DFT results

Zr4Si3GeTe2Se2 in Fmm2 by MACE-MPA-0 (machine-learned potential) (remark: doubtful: it relaxed to a cell whose proportions differ from the given one's by over 8%) => Voigt–Reuss–Hill shear modulus 70.12 GPa, E_Hill 169.7 GPa, frequency of the highest optical mode at Γ in the computed cell 280.4 1/cm, enthalpy of mixing ΔH_mix from the P4mm end members Zr2Si2TeSe and Zr2Ge2TeSe 2.972 meV atom⁻¹, VRH Poisson's ratio 0.210, vL (polycrystal) 5.439 km/s
Ti4Ga3Hg in I4/mmm by GGA-PBEsol => mean atomic volume 15.8 Å3/atom
Ca2ZnSi in Amm2 by PET-MAD-S 1.6 (machine-learned potential) => Voigt–Reuss–Hill shear modulus 29.90 GPa, E_Hill 73.13 GPa, VRH Poisson's ratio 0.223, vL (polycrystal) 5.407 km/s, polycrystalline transverse sound velocity 3.229 km/s, elastic Debye temperature θD 363.2 K
hcp Ir in P63/mmc by GGA-PBEsol (remark: doubtful) => mean Fermi velocity ⟨vF⟩ 5.362 10⁵ m/s
Hf3InN4 in Pm-3m by LDA => density of states within about 0.4 eV of the Fermi energy 0.265 states/eV per atom, enthalpy of mixing ΔH_mix from the Fm-3m end members HfN and InN 150.6 meV atom⁻¹
Ag2CdHfSe2Te2 in Fmm2 by GGA-PBEsol => ΔHf -0.39 eV/atom
BaCaAuAg in Amm2 by GGA-PBEsol => min. optical phonon freq. at Γ (imag. as negative) 52.12 1/cm, electron-phonon coupling parameter 0.306, conduction-electron mean free path at 300 K 7.966 nm
Co4Al5Si3 in P-43m by PET-OMAD-S (machine-learned potential) => polycrystalline transverse sound velocity 3.631 km/s, elastic Debye temperature θD 504.8 K
YCd2PO6 in R-3 by r²SCAN => hole effective mass mh* harmonically averaged over directions 3.268 m_0
InAl4Sb4P in Cm by HSE => Voigt–Reuss–Hill shear modulus 33.15 GPa, E_Hill 83.59 GPa, frequency of the highest optical mode at Γ in the computed cell 397.3 1/cm, enthalpy of mixing ΔH_mix from the Cm end members InAl4Sb5 and InAl4P5 28.18 meV atom⁻¹, VRH Poisson's ratio 0.261, Vickers hardness HV from an empirical formula 5.005 GPa
TiNb4 in R-3m by HSE => ΔHf 0.04 eV/atom
Ag2ZnSiS2Se2 in Fmm2 by r²SCAN => unit-cell edge length a 7.536 Å, b-axis length 7.776 Å, c-axis lattice parameter 12.24 Å, calculated density 4.921 g/cc, average nearest-neighbor distance 2.311 Å, average distance d_avg from Se to the 4 nearest atoms 2.516 Å